dried amorphous SiO2 substrate with exposed, strained silicon sites and 1.4 × 10¹⁴ free OH groups per cm², N atom (bonded to H and 2 C) of intact adsorbed imidazole, coverage 0.69 per nm²
functional: HSE06 ΔSCF on r2SCAN+rVV10 geometries
remark: not checked against measurements; one small patch, and a learned potential made the glass; the surface is metastable, as it has a lower form
core-level N 1s binding-energy shift (relative to N bonded to H and 2 C in gaseous imidazole): 1.82 eV